Simulation summary

Crystal  System  Functional  Remark  Result
adlayer of atomic Ti on Si/Ti-terminated C54-TiSi2(131) (axes a < b < c)  slab cell with a surface area of 1.11 nm²  RPBE//rev-vdW-DF2  not checked against measurements; lies above a mixture of thinner and denser layers in rev-vdW-DF2; the program warned about an electronic state  integral formation energy per adsorbate at 10.9 nm⁻², Ti(s) reference 0.11 eV; integral formation energy per adsorbate at 12.7 nm⁻², Ti(s) reference 0.10 eV
an adlayer of atomic C on Al/Rh-terminated RhAl(110)  1.01 nm² cell  RPBE//rev-vdW-DF2  not checked against measurements  average formation energy per adsorbed species at 1.0 per square nanometre, relative to CH4 and H2 in the gas phase 3.30 eV; average formation energy per adsorbed species at 4.0 per square nanometre, relative to CH4 and H2 in the gas phase 3.34 eV; average formation energy per adsorbed species at 5.9 per square nanometre, relative to CH4 and H2 in the gas phase 3.56 eV
Si-terminated TaSi2(10-12) with an adlayer of N(CH3)2  slab cell with a surface area of 1.53 nm²  RPBE//rev-vdW-DF2  not checked against measurements; the surface itself rearranges  integral formation energy per adsorbate at 4.6 nm⁻² coverage, vs. CH4(g), NH3(g) and H2(g) 2.39 eV; integral formation energy per adsorbate at 5.2 nm⁻² coverage, vs. CH4(g), NH3(g) and H2(g) 2.65 eV; integral formation energy per adsorbate at 5.9 nm⁻² coverage, vs. CH4(g), NH3(g) and H2(g) 2.94 eV
an adlayer of TaCp on Al-terminated Al3Ta(110)  1.86 nm² cell  rev-vdW-DF2  not checked against measurements; the program warned about an electronic state  adlayer formation energy per adsorbate at 3.8/nm², with bulk Ta, gaseous CH4 and gaseous H2 as reference states 4.94 eV
C2H5 adsorbed on Ru(10-11)  slab cell with a surface area of 0.93 nm²  r²SCAN+rVV10//rev-vdW-DF2  -  average formation energy per adsorbed species at 1.1 per square nanometre, relative to CH4 and H2 in the gas phase 0.47 eV; average formation energy per adsorbed species at 2.2 per square nanometre, relative to CH4 and H2 in the gas phase 0.51 eV; average formation energy per adsorbed species at 3.2 per square nanometre, relative to CH4 and H2 in the gas phase 0.56 eV; average formation energy per adsorbed species at 4.3 per square nanometre, relative to CH4 and H2 in the gas phase 0.64 eV; average formation energy per adsorbed species at 5.4 per square nanometre, relative to CH4 and H2 in the gas phase 0.81 eV; average formation energy per adsorbed species at 6.5 per square nanometre, relative to CH4 and H2 in the gas phase 0.96 eV
Al-terminated Al3Ti(110) with an adlayer of NH2  slab cell with a surface area of 1.4 nm²  rev-vdW-DF2  not checked against measurements; the surface itself rearranges; at best metastable in rev-vdW-DF2; may be far too high, as forms that rebuild the surface were set aside  average formation energy per adsorbed species at 14.3 per square nanometre, relative to NH3 and H2 in the gas phase -0.47 eV
CHC adsorbed on Mo(321)  slab cell with a surface area of 1.11 nm²  r²SCAN+rVV10//rev-vdW-DF2  a forced packing, past saturation  average formation energy per adsorbed species at 11.7 per square nanometre, relative to CH4 and H2 in the gas phase 2.82 eV
NH adsorbed on Al/Ru-terminated RuAl(110)  slab cell with a surface area of 1.01 nm²  rev-vdW-DF2  not checked against measurements  average formation energy per adsorbed species at 12.8 per square nanometre, relative to NH3 and H2 in the gas phase -0.12 eV
SiF overlayer on NiSi(010) (mixed Ni/Si termination, b < a < c)  slab cell with a surface area of 1.16 nm²  r²SCAN+rVV10//rev-vdW-DF2  not checked against measurements; the surface itself rearranges; at best metastable in rev-vdW-DF2; a forced packing, past saturation  integral formation energy per adsorbate at 13.9 nm⁻² coverage, vs. HF(g), SiH4(g) and H2(g) -1.27 eV
an adlayer of atomic H on Al-terminated θ-CuAl2(001)  1.46 nm² cell  RPBE//rev-vdW-DF2  not checked against measurements; the surface itself rearranges  average formation energy per adsorbed species at 13.7 per square nanometre, relative to H2 in the gas phase 0.04 eV; average formation energy per adsorbed species at 16.4 per square nanometre, relative to H2 in the gas phase 0.05 eV; average formation energy per adsorbed species at 24.0 per square nanometre, relative to H2 in the gas phase 0.13 eV
CH2CHCH2 adsorbed on Co/Si-terminated CoSi2(110)  slab cell with a surface area of 1.21 nm²  optB88-vdW//rev-vdW-DF2  not checked against measurements; lies above a mixture of thinner and denser layers in rev-vdW-DF2  average formation energy per adsorbed species at 4.1 per square nanometre, relative to CH4 and H2 in the gas phase 2.52 eV; average formation energy per adsorbed species at 5.8 per square nanometre, relative to CH4 and H2 in the gas phase 2.89 eV
H/MoSi2(10-11) (atomic adlayer, Si-terminated hexagonal-phase substrate)  slab cell with a surface area of 1.07 nm²  r²SCAN+rVV10//rev-vdW-DF2  not checked against measurements  average formation energy per adsorbed species at 0.9 per square nanometre, relative to H2 in the gas phase -0.56 eV; average formation energy per adsorbed species at 3.7 per square nanometre, relative to H2 in the gas phase -0.50 eV; average formation energy per adsorbed species at 5.6 per square nanometre, relative to H2 in the gas phase -0.43 eV; average formation energy per adsorbed species at 11.2 per square nanometre, relative to H2 in the gas phase -0.35 eV; average formation energy per adsorbed species at 13.1 per square nanometre, relative to H2 in the gas phase -0.31 eV; average formation energy per adsorbed species at 15.0 per square nanometre, relative to H2 in the gas phase -0.31 eV
C adatom layer on the (0001) face of cobalt  slab cell with a surface area of 0.85 nm²  rev-vdW-DF2  not checked against measurements; lies above a mixture of thinner and denser layers in rev-vdW-DF2  average formation energy per adsorbed species at 4.7 per square nanometre, relative to CH4 and H2 in the gas phase 1.87 eV
adlayer of RhCp on Rh(111)  slab cell with a surface area of 1.57 nm²  optB88-vdW//rev-vdW-DF2  not checked against measurements  adlayer formation energy per adsorbate at 0.6/nm², with bulk Rh, gaseous CH4 and gaseous H2 as reference states 4.99 eV; adlayer formation energy per adsorbate at 1.9/nm², with bulk Rh, gaseous CH4 and gaseous H2 as reference states 4.94 eV; adlayer formation energy per adsorbate at 2.5/nm², with bulk Rh, gaseous CH4 and gaseous H2 as reference states 4.95 eV; adlayer formation energy per adsorbate at 3.2/nm², with bulk Rh, gaseous CH4 and gaseous H2 as reference states 5.04 eV; adlayer formation energy per adsorbate at 3.8/nm², with bulk Rh, gaseous CH4 and gaseous H2 as reference states 5.08 eV; adlayer formation energy per adsorbate at 4.5/nm², with bulk Rh, gaseous CH4 and gaseous H2 as reference states 5.16 eV
adlayer of acac on Si-terminated NiSi2(111)  1.15 nm² cell, acac: acetylacetonate  RPBE//rev-vdW-DF2  not checked against measurements  integral formation energy per adsorbate at 0.9 nm⁻² coverage, vs. CH4(g), H2O(g) and H2(g) 5.88 eV; integral formation energy per adsorbate at 1.7 nm⁻² coverage, vs. CH4(g), H2O(g) and H2(g) 5.98 eV; integral formation energy per adsorbate at 2.6 nm⁻² coverage, vs. CH4(g), H2O(g) and H2(g) 6.33 eV; integral formation energy per adsorbate at 3.5 nm⁻² coverage, vs. CH4(g), H2O(g) and H2(g) 6.40 eV; integral formation energy per adsorbate at 4.3 nm⁻² coverage, vs. CH4(g), H2O(g) and H2(g) 6.56 eV; integral formation energy per adsorbate at 5.2 nm⁻² coverage, vs. CH4(g), H2O(g) and H2(g) 6.88 eV
P adatom layer on the (111) face of nickel  slab cell with a surface area of 0.85 nm²  r²SCAN+rVV10//rev-vdW-DF2  not checked against measurements  average formation energy per adsorbed species at 16.5 per square nanometre, relative to PH3 and H2 in the gas phase -0.91 eV; average formation energy per adsorbed species at 18.9 per square nanometre, relative to PH3 and H2 in the gas phase -0.72 eV